Q: What does r2SCAN give for a neutral vacant N site (Va_N) (next to 1 Cr and 5 Ti) in CCrN4Ti4 [C2/m, no. 12] (30-atom cell) (remark: not the ground state)?
A: The N(E) within ~0.4 eV of EF is 0.380 states/eV per atom, the spin polarization near the Fermi level is 2.55 %, the total spin magnetic moment of the cell is 5.806 μB and the maximum site-projected spin moment is 2.483 μB.

Task: estimate the PBEsol result for an As dopant on a Sb site (As_Sb) in B2BaO7Sb2 [R32, no. 155] (1 in 8).
Answer: substitutional energy -0.11 eV

Q: What does PBEsol give for MoNi3Ru4 [Pmm2, no. 25]?
A: The ΔHf is 0.10 eV/atom.

Q: What does HSE12s give for RhTa8 [I4/mmm, no. 139]?
A: The calculated bandgap is 0.00 eV.

Task: estimate the HSE03 result for a neutral native B interstitial (B_i) in dinickel boride [Pnma, no. 62] (24-atom cell).
Answer: N(E) within ~0.4 eV of EF 0.316 states/eV per atom

Task: estimate the PET-MAD-S 1.6 (machine-learned potential) result for Hg3Se4Zn [I-42m, no. 121].
Answer: elastic constant C44 24.38 GPa, Poisson's ratio (Voigt–Reuss–Hill average) 0.349, longitudinal sound speed in the polycrystalline material 3.140 km s⁻¹, polycrystalline shear wave velocity 1.510 km s⁻¹ and elastic Debye temperature θD 166.9 K

Task: estimate the r2SCAN result for a Ge dopant on a Sb site (Ge_Sb) (next to 4 In and 2 Sb) in Ga3In2Sb5 [F222, no. 22] (1 in 15).
Answer: lattice parameter a 3.154 Å, lattice constant b 7.904 Å, lattice constant c 39.72 Å, average bond length at the dopant site (6 nearest neighbors) 2.907 Å and ΔV_atom/V_atom -1.483 %

Q: What does r²SCAN+SOC give for La2YIn3Te6 [C2/m] (remark: doubtful: it includes the strain energy of another functional's geometry)?
A: The ΔHf is -1.21 eV/atom.